Simulation summary

Q: What does WC give for ordered Cs0.5K0.5Na0.5Li0.5Te (Pmm2, No. 25)?
A: The ΔH_mix relative to CsKNa2Te2 (P4mm) and CsKLi2Te2 (P4mm) is 19.43 meV per atom.